Calculated properties

[transition-state theory on r2SCAN+rVV10 with PBEsol's prefactor] isolated Bi adatom on Pd(111) (remark: this method missed its lab check on barriers; the slab's magnetism may be an artefact): hopping rate per path in the easiest direction at 25 °C = 1.5e+10 s⁻¹, hopping rate per path in the easiest direction at 100 °C = 3.7e+10 s⁻¹